Cu3BiS3 (P212121), -3.6% biaxial strain in the (100) plane by r²SCAN -> effective mass of electrons 0.49 m0
ZnAl₂GeO₆ (#187) by MACE-MPA-0 (machine-learned potential) -> V/N 11 Å³/atom
zirconium diselenide, 2D slab, +6% in-plane uniaxial strain perpendicular to the shortest lattice vector by GGA-PBEsol -> energy difference ΔE with respect to the unstrained lattice 27.46 meV per atom, uniaxial membrane stress (negative in compression) 3.516 N/m
HfTiSi2O8 (I-4m2), +2.4% biaxial strain in the (001) plane by GGA-PBEsol (remark: doubtful: the k-points may have missed a band edge, or a crossing of bands) -> effective mass of electrons 3.80 m0
ordered HfS₁.₂₅Se₀.₇₅, 2D slab by LDA -> electron affinity (EA) 5.4 eV
Ni4AgAuSn2 (P4/mmm), -0.75% biaxial strain in the (001) plane by GGA-PBE -> strain along the (001) plane normal 1.383 %
AlBP₂ (#12), under 8 GPa pressure by LDA -> density of states within about 0.2 eV of the Fermi energy 0.230 states/eV per atom
CuIrNiAl (#160) by GGA-PBE -> V/N 13 Å³/atom
η2-AlCu (C2/m) by LDA -> density of states within about 0.2 eV of the Fermi energy 0.209 states/eV per atom
InBN₂ (#25) by HSE06@PBE -> calculated bandgap energy 2.0 eV
HgMnTe₂ (#115) by GGA-PBE -> V/N 33 Å³/atom
Si5Ge7 (Cm) by GGA-PBEsol -> volumetric mass density 4.174 g/cm³, mean NN distance 2.393 Å, a 14.61 Å, lattice parameter b 3.919 Å, unit cell dimension c 9.379 Å, angle between the a and c axes of the conventional cell 106.0 degrees
FeNi (#221) by GGA-PBEsol -> density of states within about 0.2 eV of the Fermi energy 1.590 states/eV per atom, ⟨vF⟩ 2.612 10⁵ m/s, DOS spin polarization near EF -78.43 %, highest spin moment of any atom 2.735 μ_B [lab value: Fe0.5Ni0.5 (alloy, Fm-3m): ordered moment = 2.6 μB (for Fe, neutron diffraction and magnetometry)]
ordered Sn₀.₂₅Si₀.₇₅O₂ (#47), (001)-plane biaxial strain: +2%, cell clamped out of plane by CHGNet 0.3.0 (machine-learned potential) -> energy difference ΔE with respect to the unstrained lattice 16.06 meV per atom, average in-plane stress (σxx + σyy)/2 (tensile > 0) 13.61 GPa
HfSnS₂Se₂, 2D slab, εyy = +2%, other strain components zero, y in-plane and ⊥ shortest lattice vector by GGA-PBEsol (remark: doubtful) -> work function φ 5.9 eV
ordered Mg₀.₅Zn₀.₅Se (#156), under uniaxial strain of +2.25% in the [112̄0] direction by PET-OMat-S+D3(BJ) (machine-learned potential) -> V/N 24 Å³/atom
Ca3HfTiO7 (I4mm) by r²SCAN -> V/N 13 Å³/atom
W₂Mo₂Se₇Te (#156) by PET-OMAD-S (machine-learned potential) (remark: doubtful: it includes the strain energy of another functional's geometry) -> enthalpy of formation -0.6 eV atom⁻¹
LiMoPO5 (Pnma) by LDA -> volumetric mass density 4.127 g/cm³, mean NN distance 1.680 Å, a 7.289 Å, lattice parameter b 6.506 Å, unit cell dimension c 7.259 Å, mean Mo-site bond distance (CN = 6) 1.992 Å
SnSi₅ (#156) by SevenNet-l3i5 (machine-learned potential) -> enthalpy of formation 0.1 eV atom⁻¹
Cd₂Sn₂S₃Te (#156), in the Cd₂Zn₂S₃Te lattice by optB88-vdW -> density of states within about 0.2 eV of the Fermi energy 0.312 states/eV per atom
ordered Mg₀.₅Zn₀.₅O (#156), under 5 GPa pressure by r²SCAN (remark: without LO-TO splitting) -> ω_max(Γ) 574 cm⁻¹
K₂ZrWO₆ (#123), (100)-plane biaxial strain: -2.4%, cell clamped out of plane by GGA-PBE -> density of states within about 0.2 eV of the Fermi energy 0.110 states/eV per atom, energy difference ΔE with respect to the unstrained lattice 20.16 meV per atom, average in-plane stress (σxx + σyy)/2 (tensile > 0) -10.72 GPa
KTiSe₂ (#160), under biaxial strain of -4.5% in the (0001) plane by GGA-PBEsol -> density of states within about 0.2 eV of the Fermi energy 0.585 states/eV per atom, ⟨vF⟩ 3.273 10⁵ m/s, highest spin moment of any atom 0.000 μ_B, energy difference ΔE with respect to the unstrained lattice 20.89 meV per atom, average in-plane stress (σxx + σyy)/2 (tensile > 0) -3.725 GPa
TaNbAsP (#44), under uniaxial strain of -1% in the [100] direction by GGA-PBE -> a 3.341 Å, lattice parameter b 3.448 Å, unit cell dimension c 11.61 Å, volumetric mass density 9.427 g/cm³, mean NN distance 2.557 Å, shortest bond length from Ta to its first coordination sphere 2.565 Å
Fe₂Ni (#139) by GGA-PBEsol -> density of states within about 0.2 eV of the Fermi energy 0.787 states/eV per atom, ⟨vF⟩ 3.611 10⁵ m/s, DOS spin polarization near EF -16.52 %, highest spin moment of any atom 2.408 μ_B
Bi₃Se₄, 2D slab by rSCAN (remark: doubtful: it includes the strain energy of another functional's geometry) -> enthalpy of formation -0.3 eV atom⁻¹
rock-salt titanium nitride (#225), under biaxial strain of +2.25% in the (001) plane by MEAM (force field) -> lowest zone-centre optic mode frequency (negative when imaginary) 394.9 cm⁻¹
In₂Al₂As₃Bi (#6) by PET-MAD-S 1.6 (machine-learned potential) -> V/N 28 Å³/atom
ZrPtSe2Te2, sheet, -1.5% biaxial strain in its plane by WC (remark: doubtful) -> electron affinity (EA) 4.5 eV
bcc zirconium by r²SCAN -> a 3.580 Å, volumetric mass density 6.605 g/cm³, mean NN distance 3.100 Å, shortest bond length from Zr to its first coordination sphere 3.100 Å, maximum distance from Zr to its first-shell neighbors 3.100 Å [lab value: a = 3.61 Å (β, bcc, above 840 C), density = 6.45 g/cm³ (β, high-temperature phase, first solid formed on freezing)]
ordered Si₀.₅Ge₀.₅ (#51), under biaxial strain of -2.4% in the (100) plane by GW (G0W0 from PBE) -> calculated smallest direct gap 0.573 eV